## AgBi2Pd9 (P4/mmm)
PET-MAD-S 1.6 (machine-learned potential) results
G_Hill: 43.27 GPa
VRH-averaged elastic modulus E: 117.4 GPa
stiffness matrix element C11: 182.7 GPa
stiffness matrix element C12: 107.8 GPa
stiffness matrix element C13: 117.2 GPa
stiffness matrix element C33: 177.8 GPa

## Co5Nb3Ti2 (P4/mmm)
PET-OMat-S (machine-learned potential) results
G_Hill: 57.48 GPa
VRH-averaged elastic modulus E: 156.0 GPa
stiffness matrix element C11: 251.4 GPa
stiffness matrix element C12: 127.4 GPa
stiffness matrix element C13: 153.4 GPa
stiffness matrix element C33: 273.3 GPa

## InGaAlSb3 (P1), P1 order
SevenNet-0 (machine-learned potential) results
G_Hill: 13.42 GPa
VRH-averaged elastic modulus E: 35.72 GPa
maximum phonon frequency at Γ (simulation cell): 267.4 cm-1
ΔE relative to the I4mm configuration: -5.551 meV/atom
Voigt-Reuss-Hill Poisson ratio ν_VRH: 0.331
polycrystalline longitudinal elastic wave velocity vl: 3.052 km s⁻¹

## Cr5Ta4Ti (P4/mmm)
PET-OMat-S (machine-learned potential) results
G_Hill: 55.16 GPa
VRH-averaged elastic modulus E: 150.5 GPa
stiffness matrix element C11: 290.6 GPa
stiffness matrix element C12: 135.5 GPa
stiffness matrix element C13: 133.5 GPa
stiffness matrix element C33: 278.0 GPa

## RhCu5 (Amm2)
PET-OMat-S (machine-learned potential) results
G_Hill: 50.06 GPa
VRH-averaged elastic modulus E: 135.8 GPa
structural energy difference relative to the C2/m form: 16.98 meV/atom
Voigt-Reuss-Hill Poisson ratio ν_VRH: 0.357
polycrystalline longitudinal elastic wave velocity vl: 4.876 km s⁻¹
vt (polycrystal): 2.301 km s⁻¹

## AlFeO3 (R-3c)
PET-OMat-S (machine-learned potential) results
G_Hill: 97.20 GPa
VRH-averaged elastic modulus E: 240.3 GPa
stiffness matrix element C11: 360.0 GPa
stiffness matrix element C12: 150.2 GPa
stiffness matrix element C13: 41.22 GPa
stiffness matrix element C33: 241.8 GPa

## LaPSZn (R-3m)
PET-MAD-S 1.6 (machine-learned potential) results
G_Hill: 17.54 GPa
VRH-averaged elastic modulus E: 47.16 GPa
stiffness matrix element C11: 90.67 GPa
stiffness matrix element C12: 45.91 GPa
stiffness matrix element C13: 46.95 GPa
stiffness matrix element C33: 44.96 GPa

## Co4NbTi3 (R-3m)
PET-OMat-S (machine-learned potential) results
G_Hill: 37.88 GPa
VRH-averaged elastic modulus E: 105.7 GPa
stiffness matrix element C11: 236.8 GPa
stiffness matrix element C12: 138.0 GPa
stiffness matrix element C13: 139.4 GPa
stiffness matrix element C33: 210.8 GPa

## ordered Sr0.5Ca0.5B2C2 (P4/mcc)
PET-OMAD-S (machine-learned potential) results
G_Hill: 92.43 GPa
VRH-averaged elastic modulus E: 225.9 GPa
maximum phonon frequency at Γ (simulation cell): 1286 cm-1
ΔE relative to the I422 configuration: -1.597 meV/atom
Voigt-Reuss-Hill Poisson ratio ν_VRH: 0.222
polycrystalline longitudinal elastic wave velocity vl: 8.849 km s⁻¹

## AuS3SrY (P21/m)
MACE-MPA-0+D3(BJ) (machine-learned potential) results
G_Hill: 28.71 GPa
VRH-averaged elastic modulus E: 73.84 GPa
Voigt-Reuss-Hill Poisson ratio ν_VRH: 0.286
polycrystalline longitudinal elastic wave velocity vl: 4.100 km s⁻¹
vt (polycrystal): 2.244 km s⁻¹
Debye temperature from elastic constants: 262.7 K

## F6IrLiRb (P312)
SevenNet-0 (machine-learned potential) results
G_Hill: 9.98 GPa
VRH-averaged elastic modulus E: 26.60 GPa
stiffness matrix element C11: 42.31 GPa
stiffness matrix element C12: 23.38 GPa
stiffness matrix element C13: 17.93 GPa
stiffness matrix element C33: 36.75 GPa

## GePd4 (P-1)
PET-OMat-S (machine-learned potential) results
G_Hill: 36.00 GPa
VRH-averaged elastic modulus E: 99.88 GPa
Voigt-Reuss-Hill Poisson ratio ν_VRH: 0.387
polycrystalline longitudinal elastic wave velocity vl: 4.256 km s⁻¹
vt (polycrystal): 1.825 km s⁻¹
Debye temperature from elastic constants: 247.3 K

## Ta2PdNiSi4 (Pm)
PET-OMat-S (machine-learned potential) results
G_Hill: 64.24 GPa
VRH-averaged elastic modulus E: 170.6 GPa
Voigt-Reuss-Hill Poisson ratio ν_VRH: 0.328
polycrystalline longitudinal elastic wave velocity vl: 5.291 km s⁻¹
vt (polycrystal): 2.679 km s⁻¹
Debye temperature from elastic constants: 363.9 K

## LaPbRu (P4/nmm)
PET-MAD-S 1.6 (machine-learned potential) results
G_Hill: 24.24 GPa
VRH-averaged elastic modulus E: 64.41 GPa
stiffness matrix element C11: 98.77 GPa
stiffness matrix element C12: 76.21 GPa
stiffness matrix element C13: 30.88 GPa
stiffness matrix element C33: 98.52 GPa

## BeMnO2 (I-42d), on the lattice of BeCdO2
HSE06 results
G_Hill: 62.67 GPa
VRH-averaged elastic modulus E: 158.6 GPa
stiffness matrix element C11: 218.0 GPa
stiffness matrix element C12: 70.50 GPa
stiffness matrix element C13: 92.13 GPa
stiffness matrix element C33: 113.8 GPa

## AlNaSe4Si (I-4)
SevenNet-l3i5 (machine-learned potential) results
G_Hill: 9.07 GPa
VRH-averaged elastic modulus E: 24.03 GPa
stiffness matrix element C11: 38.62 GPa
stiffness matrix element C12: 12.20 GPa
stiffness matrix element C13: 18.55 GPa
stiffness matrix element C33: 29.73 GPa

## Hf3N4 (Pnma)
PBEsol results
G_Hill: 106.5 GPa
VRH-averaged elastic modulus E: 275.2 GPa
Voigt-Reuss-Hill Poisson ratio ν_VRH: 0.292
polycrystalline longitudinal elastic wave velocity vl: 5.541 km s⁻¹
vt (polycrystal): 3.004 km s⁻¹

## Sr3Mg4La (P4/mmm)
PET-OMat-S (machine-learned potential) results
G_Hill: 14.02 GPa
VRH-averaged elastic modulus E: 34.56 GPa
stiffness matrix element C11: 31.72 GPa
stiffness matrix element C12: 18.33 GPa
stiffness matrix element C13: 15.69 GPa
stiffness matrix element C33: 31.13 GPa

## Ni3Pd3V2 (Fmmm), with the lattice vectors of V2Pd3Au3
MACE-MPA-0 (machine-learned potential) results
G_Hill: 43.13 GPa
VRH-averaged elastic modulus E: 100.5 GPa
Voigt-Reuss-Hill Poisson ratio ν_VRH: 0.166
polycrystalline longitudinal elastic wave velocity vl: 3.748 km s⁻¹
vt (polycrystal): 2.373 km s⁻¹
Debye temperature from elastic constants: 307.2 K

## Co2Sc3Zn (P4/mmm)
PET-OMat-S (machine-learned potential) results
remark: not the ground state
G_Hill: 46.52 GPa
VRH-averaged elastic modulus E: 120.2 GPa
stiffness matrix element C11: 162.2 GPa
stiffness matrix element C12: 77.70 GPa
stiffness matrix element C13: 67.61 GPa
stiffness matrix element C33: 127.6 GPa

## LaYCu2O4 (P-3m1)
r²SCAN results
G_Hill: 28.67 GPa
VRH-averaged elastic modulus E: 79.51 GPa
stiffness matrix element C11: 167.2 GPa
stiffness matrix element C12: 70.80 GPa
stiffness matrix element C13: 88.55 GPa

## AsHfSc (P4/nmm)
PET-OMAD-S (machine-learned potential) results
G_Hill: 46.03 GPa
VRH-averaged elastic modulus E: 119.7 GPa
stiffness matrix element C11: 129.0 GPa
stiffness matrix element C12: 94.83 GPa
stiffness matrix element C13: 62.39 GPa
stiffness matrix element C33: 205.7 GPa

## Ti2Fe2RhPdAl2 (P-4m2)
PET-OMat-S (machine-learned potential) results
G_Hill: 82.55 GPa
VRH-averaged elastic modulus E: 215.0 GPa
stiffness matrix element C11: 298.3 GPa
stiffness matrix element C12: 104.6 GPa
stiffness matrix element C13: 141.0 GPa
stiffness matrix element C33: 259.7 GPa

## Ga3Al3P4As2 (P3m1)
PET-OMAD-S (machine-learned potential) results
G_Hill: 41.10 GPa
VRH-averaged elastic modulus E: 104.3 GPa
stiffness matrix element C11: 138.6 GPa
stiffness matrix element C12: 48.34 GPa
stiffness matrix element C13: 38.92 GPa
stiffness matrix element C33: 147.2 GPa

## AgF2K (Pmma)
SevenNet-0 (machine-learned potential) results
G_Hill: 11.32 GPa
VRH-averaged elastic modulus E: 30.98 GPa
Voigt-Reuss-Hill Poisson ratio ν_VRH: 0.368
polycrystalline longitudinal elastic wave velocity vl: 3.532 km s⁻¹
vt (polycrystal): 1.613 km s⁻¹
Debye temperature from elastic constants: 207.9 K

## Pb2S3Sn (Immm), initial space group: Immm
r²SCAN results
G_Hill: 32.47 GPa
VRH-averaged elastic modulus E: 82.05 GPa
Voigt-Reuss-Hill Poisson ratio ν_VRH: 0.263
polycrystalline longitudinal elastic wave velocity vl: 3.883 km s⁻¹
vt (polycrystal): 2.201 km s⁻¹

## inverse Heusler Mn2CoSi (F-43m)
MACE-MPA-0 (machine-learned potential) results
G_Hill: 109.9 GPa
VRH-averaged elastic modulus E: 271.5 GPa
stiffness matrix element C11: 261.2 GPa
stiffness matrix element C12: 125.9 GPa
stiffness matrix element C44: 152.1 GPa
Voigt-Reuss-Hill Poisson ratio ν_VRH: 0.235

## Fe7Mn (Im-3m)
PET-OMat-S (machine-learned potential) results
G_Hill: 82.70 GPa
VRH-averaged elastic modulus E: 207.7 GPa
stiffness matrix element C11: 222.1 GPa
stiffness matrix element C12: 101.4 GPa
stiffness matrix element C44: 102.2 GPa
Voigt-Reuss-Hill Poisson ratio ν_VRH: 0.256

## Ru7Mn3 (P3m1)
PET-OMat-S (machine-learned potential) results
G_Hill: 159.5 GPa
VRH-averaged elastic modulus E: 405.5 GPa
stiffness matrix element C11: 513.6 GPa
stiffness matrix element C12: 176.0 GPa
stiffness matrix element C13: 188.1 GPa
stiffness matrix element C33: 527.4 GPa

## BeCd3S4 (P-43m)
r²SCAN results
G_Hill: 24.24 GPa
VRH-averaged elastic modulus E: 65.07 GPa
stiffness matrix element C11: 89.13 GPa
stiffness matrix element C12: 58.52 GPa
stiffness matrix element C44: 32.99 GPa

## Fe3In3Mn2 (Pmmm)
MACE-MPA-0 (machine-learned potential) results
G_Hill: 49.93 GPa
VRH-averaged elastic modulus E: 129.3 GPa
Voigt-Reuss-Hill Poisson ratio ν_VRH: 0.295
polycrystalline longitudinal elastic wave velocity vl: 4.567 km s⁻¹
vt (polycrystal): 2.462 km s⁻¹
Debye temperature from elastic constants: 327.0 K

## Co4NiPt (P-6m2)
MACE-MPA-0 (machine-learned potential) results
G_Hill: 93.83 GPa
VRH-averaged elastic modulus E: 243.9 GPa
stiffness matrix element C11: 356.5 GPa
stiffness matrix element C12: 152.0 GPa
stiffness matrix element C13: 113.3 GPa
stiffness matrix element C33: 356.8 GPa